Computed values

[DFT (r2SCAN)] Ti diffusion along the coincidence interface of Ru(0001) with O-terminated α-quartz SiO2(0001), matched at 13:4 surface cells, rotated by 13.9°, SiO2 strained by -0.9% and -0.9% (remark: this method missed its lab check; an idealized interface): E(substitutional Ti) − E(most stable Ti state there) = 0.89 eV
[DFT (PBEsol)] intergranular titanium diffusion along the Σ3(111)[1-10] symmetrical tilt boundary in fcc iridium (remark: the same calculation in r2SCAN missed its lab check): E(substitutional Ti) − E(most stable Ti state there) = 0.00 eV, energy difference between the substitutional Ti–vacancy pair on Ir sites and the most stable state of Ti there = 1.43 eV
[RPBE] Ti diffusion along the coincidence interface of Ir(111) with Ti-terminated TiN(111), matched at 16:13 surface cells, rotated by 13.9°, TiN strained by 0.8% and 0.8% (remark: the same calculation in r2SCAN missed its lab check; an idealized interface): E(substitutional Ti) − E(most stable Ti state there) = 0.00 eV